Q: What does r2SCAN+rVV10 give for the reaction O-H* + acetone → O-(acetone·H)* on amorphous Al₂O₃ with 7.2 OH per 100 Å² of surface (1.11 nm² cell) (remark: not checked against measurements; includes a surface proton's move; one patch of a glass that a learned potential made; the slab has a lower form)?
A: The reaction energy to the adsorbed products, relative to the separated reactants is -0.05 eV.

Task: estimate the dielectric-dependent r2SCAN hybrid on r2SCAN geometries result for W interstitial at the interstitial-type Frank partial dislocation in Si in Fd-3m (Burgers vector 1/3⟨111⟩, line along ⟨110⟩, fault plane (111), core structure: 5/7 ring, with every atom fourfold, one defect per 15.4 Å of line) (remark: the same calculation in r2SCAN missed its lab check).
Answer: binding energy to the dislocation in charge state 0 (positive = attractive) 1.28 eV

Q: What does HISS give for interstitial hydrogen in amorphous indium zinc oxide (In:Zn = 1:5) (150-atom sample no. 3, Fermi level at the conduction band minimum, against ½H2) (remark: a learned potential made the glass; not checked against measurements; includes a lasting rearrangement of the glass)?
A: The energy of formation at the most favourable site as a hydroxyl group with two neighbouring trapped electrons (charge -1) is -0.52 eV.

Task: estimate the RPBE ΔSCF on r2SCAN+rVV10 geometries result for a Cl atom (bonded to Al and 2 Ni of the surface) of reacted SnCl4 (split into Cl3Sn (on Al and Ni) and Cl (on Al and Ni)) on clean NiAl(110) (coverage 1.08 per nm²) (remark: not checked against measurements; other products may be lower).
Answer: Cl 2p3/2 XPS chemical shift referenced to Cl bonded to Sn in the free SnCl₄ molecule after addition of the adsorbate-free surface's work function -2.63 eV

Task: estimate the ωB97X-D3(BJ) result for the transition structure for gas-phase silyl-group transfer between AlH(CH₃)₂ and SiH₂Cl₂ to form AlH(SiHCl₂)(CH₃) and CH₄ (singlet path).
Answer: r(Al–C) for the bond being broken 2.10 Å, Al-C Mayer bond order (breaking bond) 0.68, r(H–Si) for the bond being broken 1.83 Å, H-Si Mayer bond order (breaking bond) 0.40, r(Al–Si) for the bond being formed 2.63 Å and Mayer bond order between the bond-forming Al and Si atoms 0.39

Task: estimate the DFT-LDA result for wurtzite AlN with Zn on 8.33% of the cation sites and Zr on 8.33% of the cation sites ((0001) film at -2% biaxial strain, one quasi-random Al40Zn4Zr4N48 cell) (remark: the same calculation in r2SCAN+rVV10 missed its lab check).
Answer: kt^2 6.0 %

Q: What does HSE06 ΔSCF on r2SCAN+rVV10 geometries give for a surface N atom (bonded to H and 3 Ga; level with the adsorbate-free surface's top heavy atom) beside reacted acetic acid (split into C2H3O2 (on Ga) and H (on N)) on bare GaN(10-10) (coverage 1.01 per nm²) (remark: its lab check passed, but had no case like this; other products may be lower)?
A: The EB(N 1s) (adsorbate-free surface E_vac = 0, calibrated to one experimental line) is 402.92 eV and the N 1s BE shift from the substrate signal is 1.14 eV.

Q: What does harmonic transition-state theory on optB88-vdW//rev-vdW-DF2 give for the reaction COH* → CO* + H* on Al-terminated Al3Ti(110) (remark: the same calculation in rev-vdW-DF2 missed its lab check on barriers)?
A: The log10 of the forward rate constant in s⁻¹ at 200 °C is 7.0, the log10 of the forward rate constant in s⁻¹ at 300 °C is 8.0, the log10 of the forward rate constant in s⁻¹ at 400 °C is 8.7 and the log₁₀(k_−1/s⁻¹), reverse step, per site with θ = 1 for each reacting adsorbate, T = 300 °C is -0.2.

Task: estimate the ωB97M-V//ωB97X-D3(BJ) result for the IrBr₃ + Cl⁺ dissociation channel of isolated IrClBr₃⁺ (remark: not checked against measurements).
Answer: ΔE_diss(0 K) 6.18 eV

Q: What does ωB97M-V//ωB97X-D3(BJ) give for the gas-phase ion-pair formation e⁻ + GeH(NH2) → GeH⁺ + NH2⁻ + e⁻ (remark: not checked against measurements)?
A: The thermodynamic threshold energy at 0 K is 10.75 eV.

Q: What does r2SCAN+rVV10 give for the reaction N-H* + SiH4 → N-SiH3* + H2 (first ligand exchange) on β-Si3N4(0001) with 6.0 NH2 and 6.0 NH per nm² (1.50 nm² cell)?
A: The Bader net atomic charge on the reacting N atom, transition state is -1.85 e and the Bader net atomic charge on the reacting Si atom, transition state is 2.86 e.

Q: What does ωB97X-D3(BJ) give for the gas-phase ligand exchange Ta((CH3)3CN)(N(CH3)2)3 + Si2H6 → TaH((CH3)3CN)(N(CH3)2)2 + CH3N(CH3)SiH2SiH3?
A: The activation entropy at 298 K and 1 bar relative to the separated reactants on the singlet surface is -208.1 J/(mol K) and the ZPE contribution to ΔH‡ relative to the separated reactants on the singlet surface is 13.6 kJ/mol.